First-principles data

According to PET-OMat-S (machine-learned potential), MoPt3Ni (C2/c) has a formation energy of -0.25 eV per atom.
According to r²SCAN, Fe1 Mo1 Ti6 (I4/mmm) (uniaxial strain ε = +1.5% along [001]) has a lattice constant a of 4.340 Å, a lattice constant c of 13.53 Å, a density of 5.722 g/cm³, a mean distance to the nearest neighbour of 2.688 Å, a shortest distance from Mo to its first shell of neighbours of 2.621 Å and a longest distance from Mo to its first shell of neighbours of 2.621 Å.
At the GGA-PBEsol level, Ag1 Al5 Pt1 Rh1 (P3m1) shows a formation energy of -0.53 eV per atom.
At the r²SCAN level, Al5 Sb3 Se3 (Pmm2) (uniaxial strain ε = +0.8% along [010]) shows a volume of 28.6 Å³ per atom.
According to MACE-MPA-0 (machine-learned potential), Mg2 S1 Se1 (I4_1/amd) has a formation energy of -1.32 eV per atom.
At the WC level, O3 Sr2 Zn1 (P-3m1) shows a mean electron effective mass of 0.32 electron masses.
According to SevenNet-l3i5 (machine-learned potential), Nb3GeO6 (P6322) (-0.8% biaxial strain in the (0001) plane) has an energy relative to the unstrained cell of 1.476 meV/atom and a mean in-plane stress, positive in tension of -2.127 GPa.
According to MACE-MPA-0 (machine-learned potential), Ag2 Be1 Ge1 Se4 (Ama2) has a volume of 24.2 Å³ per atom.